First-principles data

DFT (r2SCAN) predicts that RbHg2AsBr2 (space group #115) has a minimum eigenvalue of the hole effective-mass tensor of 0.28 m₀, a m*_DOS,h of 3.21 m₀, a separation ΔE between the top valence band and the next lower band at the hole band edge of 0.90 eV, a minimum energy spacing between the highest and second-highest valence bands near the band edge of 0.54 eV and a depth of the highest opposite-spin valence state below the valence band maximum of 0.00 eV.
a calculation of effective masses (r2SCAN on HSE06's structure, without spin-orbit coupling) gives AcZn3N3 (space group #167) a minimum eigenvalue of the hole effective-mass tensor of 0.85 m₀, a mh* along the heaviest direction of 0.94 m₀, a separation ΔE between the top valence band and the next lower band at the hole band edge of 0.49 eV, a minimum energy separation to the next conduction band for states near the CBM of 1.70 eV, a minimum energy spacing between the highest and second-highest valence bands near the band edge of 0.31 eV and a larger of the average electron and hole effective masses in r2SCAN of 0.90 m₀.